Substitutional Li on the Al site in aluminium nitride (charge -1, spin 1/2, about C3v symmetry, nucleus: Al with 4 N at 1.87 to 1.91 Å, 1.89 Å from the atom with the most spin, mean of 3 alike) was studied in PBEsol on HSE06 geometries (remark: the isotropic part lacks core polarization), where its isotropic ²⁷Al HFCC equals -19.1 MHz and its axial part b of the aluminum-27 hyperfine interaction (A∥ = A_iso + 2b) equals 0.73 MHz.

Within DD-PBE0 on HSE06 geometries, substitutional Mo on the Al site in sapphire (aluminium oxide) (charge -1, spin 1, about C3 symmetry, nucleus: Al with 6 O at 1.80 to 2.00 Å, 3.29 Å from the atom with the most spin, mean of 3 alike) (remark: the isotropic part lacks core polarization) is found to have an isotropic ²⁷Al HFCC of 6.18 MHz and an axial part b of the aluminum-27 hyperfine interaction (A∥ = A_iso + 2b) of 0.62 MHz.